{"formula": "Ti2V3C4(001) surface", "sg": "C2/m, no. 12", "case": "19.0 Å thick layer", "xc": "DFT-PBEsol", "E_vac − EF [eV]": 3.11}
{"formula": "Sc2C", "sg": "P-3m1, no. 164", "xc": "vdW-DF2", "density of states within about 0.4 eV of the Fermi energy [states/eV per atom]": 0.882}
{"formula": "Li3N", "sg": "P6/mmm, no. 191", "case": "O at the N position (O_{N}), substituted fraction x = 1/8", "xc": "LAK", "maximum local spin moment [Bohr magnetons]": 0.057}
{"formula": "VN(110) surface", "sg": "I4_1md, no. 109", "case": "4.7 Å thick layer", "xc": "PBEsol+DMFT", "largest long-lived d-shell local moment in the paramagnetic state [Bohr magnetons]": 0.439, "maximum equal-time d-shell moment [Bohr magnetons]": 1.755}
{"formula": "ordered Hg0.5Zn0.5S", "sg": "Pm, no. 6", "case": "neutral native S interstitial (S_{i}), 24-atom supercell", "xc": "WC", "computed widest gap in the density of states around EF [eV]": 0.396, "computed occupied-unoccupied gap [eV]": 0.396}
{"formula": "PtAl4Ge", "sg": "P4/mmm", "case": "(101) surface, 13.8 Å film", "xc": "DFT (r2SCAN)", "remark": "doubtful", "E_vac − EF [eV]": 3.99}
{"formula": "YSI", "sg": "Pmmn, no. 59", "case": "2D sheet, 1 layer thick", "xc": "r²SCAN+D3(BJ)-ATM+SOC", "computed energy gap [eV]": 3.15}
{"formula": "NiTeO", "sg": "P4/nmm, no. 129", "case": "N at the O position (N_{O}), 12.5% N substitution", "xc": "r²SCAN+SOC", "density of states within about 0.4 eV of the Fermi energy [states/eV per atom]": 0.641}
{"formula": "HfMnIr2", "sg": "Fm-3m", "case": "(110) surface, 6.7 Å film", "xc": "DFT (r2SCAN)", "E_vac − EF [eV]": 4.61}
{"formula": "delafossite LaCuO2", "sg": "R-3m", "case": "Be substituting for Cu, 25% Be", "xc": "hybrid DFT (HSE06)", "remark": "doubtful: the moment doesn't fit the electron count, so bands are partly filled on this k-mesh", "computed widest gap in the density of states around EF [eV]": 3.362, "computed occupied-unoccupied gap [eV]": 0.000, "net spin magnetization integrated over the cell [Bohr magnetons]": 0.752, "maximum local spin moment [Bohr magnetons]": 0.028}
{"formula": "ordered BaSe1.5S0.5", "sg": "P1, no. 1", "xc": "DFT-PBEsol", "bulk elastic modulus [GPa]": 37}
{"formula": "ScNi5Al4", "sg": "P4/mmm, no. 123", "case": "Cu at the Ni position (Cu_{Ni}) (14-fold site), substituted fraction x = 1/20", "xc": "hybrid DFT (HSE06)", "density of states within about 0.4 eV of the Fermi energy [states/eV per atom]": 0.345}
{"formula": "Hf2PdSb3", "sg": "P-4m2, no. 115", "xc": "DFT (r2SCAN)", "lattice constant a [angstrom]": 3.938, "cell length c [angstrom]": 8.559}
{"formula": "Zr2Ni4ZnAl(10-10) surface", "sg": "P-3m1, no. 164", "case": "10.5 Å thick layer", "xc": "DFT (r2SCAN)", "mean nearest-neighbour distance [angstrom]": 2.440, "z_max − z_min of the slab's atomic positions [angstrom]": 9.135, "minimum atomic pair distance r_min [angstrom]": 2.369}
{"formula": "double perovskite Ba2TmNbO6", "case": "Cs at the Ba position (Cs_{Ba}), substituted fraction x = 1/8", "xc": "HISS", "remark": "doubtful: the cells may be in different spin or electronic states, so their differences needn't come from the stated change", "density of states within about 0.4 eV of the Fermi energy [states/eV per atom]": 0.279}
{"formula": "VRuIrGa", "sg": "F-43m, no. 216", "xc": "MACE-MPA-0 (machine-learned potential)", "formation enthalpy [eV per atom]": -0.45}
{"formula": "CuAgAu2In2Al2Te8", "sg": "C2", "xc": "DFT (r2SCAN)", "volume per atom [Å^3/atom]": 31.0}
{"formula": "TaNb2C2", "sg": "R-3m", "case": "(11-20) surface, 7.8 Å film", "xc": "DFT (r2SCAN)", "mean nearest-neighbour distance [angstrom]": 2.101, "z_max − z_min of the slab's atomic positions [angstrom]": 6.208, "minimum atomic pair distance r_min [angstrom]": 2.031}
{"formula": "TaW3MoN5", "sg": "P3m1, no. 156", "xc": "DFT (r2SCAN)", "density of states within about 0.4 eV of the Fermi energy [states/eV per atom]": 0.442}
{"formula": "Sr2P(110) surface", "sg": "Fd-3m, no. 227", "case": "11.0 Å thick layer", "xc": "hybrid DFT (HSE06)", "density of states within about 0.2 eV of the Fermi energy [states/eV per atom]": 0.293}
{"formula": "ZrRhZnIn(110) surface", "sg": "F-43m, no. 216", "case": "9.1 Å thick layer", "xc": "DFT-PBEsol", "surface formation energy [J/m2]": 1.55}
{"formula": "CaCo4In6(001) surface", "sg": "I-42m, no. 121", "case": "14.3 Å thick layer", "xc": "HISS", "density of states within about 0.2 eV of the Fermi energy [states/eV per atom]": 0.360, "spin polarization P close to the Fermi level [%]": 12.38, "maximum local spin moment [Bohr magnetons]": 1.932}
{"formula": "Zr3Se2", "sg": "I4/mmm, no. 139", "xc": "r²SCAN+SOC", "remark": "doubtful: it includes the strain energy of another functional's geometry", "formation enthalpy [eV per atom]": -1.22}
{"formula": "FeSi2", "sg": "Cmce, no. 64", "case": "Cl at the Fe position (Cl_{Fe}) (site 2 of 2), substituted fraction x = 1/16", "xc": "DFT (r2SCAN)", "net spin magnetization integrated over the cell [Bohr magnetons]": 1, "maximum local spin moment [Bohr magnetons]": 0.358}
{"formula": "Nb2Co3Ge(10-10) surface", "sg": "P6_3/mmc, no. 194", "case": "12.6 Å thick layer", "xc": "DFT (r2SCAN)", "mean nearest-neighbour distance [angstrom]": 2.420, "z_max − z_min of the slab's atomic positions [angstrom]": 11.25, "minimum atomic pair distance r_min [angstrom]": 2.207}
{"formula": "FePt2Ni(100) surface", "sg": "I-4m2, no. 119", "case": "3.7 Å thick layer", "xc": "AM05", "E_vac − EF [eV]": 4.85}
{"formula": "Pd3MnS4", "sg": "P42/m", "xc": "DFT (r2SCAN)", "computed energy gap [eV]": 0.00}
{"formula": "ordered In0.5Al0.5P0.25Sb0.75", "sg": "P-4m2, no. 115", "xc": "hybrid DFT (HSE06)", "computed widest gap in the density of states around EF [eV]": 1.063, "computed occupied-unoccupied gap [eV]": 1.063}
{"formula": "L12 Ni3Ge", "xc": "SOGGA", "density of states within about 0.4 eV of the Fermi energy [states/eV per atom]": 0.683}
{"formula": "tetragonal Mg2TiO4", "case": "vanadium at the Mg position (6-fold site), substituted fraction x = 1/8", "xc": "DFT (r2SCAN)", "ΔE_sub [eV]": 1.18}
{"formula": "Mg2Pt", "sg": "I4/mcm", "case": "(101) surface, 6.3 Å film", "xc": "PET-OMAD-S (machine-learned potential)", "surface formation energy [J/m2]": 1.14}
{"formula": "CaTiF6", "sg": "Fm-3m", "xc": "GLLB-SC", "computed Eg (direct) [eV]": 8.259}